{"formula": "Ta8Al", "sg": "#139", "case": "biaxially strained by +1% in the (001) plane, cell otherwise fixed", "xc": "DFT (PBEsol)", "remark": "without LO-TO splitting", "highest optical phonon frequency at Γ [cm⁻¹]": 285}
{"formula": "In2GaN3", "sg": "#36", "xc": "HSE06 hybrid DFT", "calculated direct gap E_g,dir [eV]": 1.238}
{"formula": "FeGe2 (iron digermanide)", "sg": "#69", "xc": "r2SCAN meta-GGA", "net spin moment [μ_B/atom]": 0.0}
{"formula": "Zr2NbVN4", "sg": "#156", "xc": "HSE06 hybrid DFT", "remark": "doubtful: the average over energy may be far from the value at the Fermi level itself, and can even change the other way", "N(E) within ~0.2 eV of E_F [states/eV per atom]": 0.232}
{"formula": "Ni2Ga2Sn", "sg": "P-3m1", "case": "-3% biaxial strain in the (0001) plane", "xc": "CHGNet 0.3.0 (machine-learned potential)", "total energy per atom referenced to zero strain [meV per atom]": 8.676, "average in-plane stress (σ_xx + σ_yy)/2 (tensile > 0) [GPa]": -1.675}
{"formula": "B3N2P", "sg": "#119", "xc": "GAM", "elastic stiffness constant C33 [GPa]": 571.0, "elastic stiffness constant C44 [GPa]": 292.8, "VRH Poisson's ratio": 0.121, "empirical-model Hv [GPa]": 38.68, "polycrystalline longitudinal sound velocity [km/s]": 13.45, "polycrystalline transverse sound velocity [km/s]": 8.831}
{"formula": "HfZnNiAl", "sg": "P63mc", "xc": "AM05", "calculated band gap E_g [eV]": 0.0}
{"formula": "CaGeIn4Se8", "sg": "#160", "case": "cell parameters taken from CaGeIn4S8", "xc": "HSE06 hybrid DFT", "remark": "doubtful: a control may not isolate what it is meant to, or may not be quite as described", "calculated direct gap E_g,dir [eV]": 1.079}
{"formula": "SrLaZn2Sb2", "sg": "#164", "xc": "HSE06 hybrid DFT", "calculated band gap E_g [eV]": 0.0}
{"formula": "BeZn2STe2", "sg": "#186", "xc": "HSE06 hybrid DFT", "heat of formation [eV atom⁻¹]": -0.6}
{"formula": "Ni4GaAlSn2", "sg": "Pmmm", "xc": "MACE-MPA-0 (machine-learned potential)", "polycrystalline shear modulus in the Voigt-Reuss-Hill approximation [GPa]": 26.89, "E_Hill [GPa]": 75.29, "VRH Poisson's ratio": 0.400, "polycrystalline longitudinal sound velocity [km/s]": 4.400, "polycrystalline transverse sound velocity [km/s]": 1.795, "Θ_D (elastic) [K]": 250.1}
{"formula": "BaLaNO", "sg": "#8", "xc": "vdW-DF2", "V/N [Å³ per atom]": 21}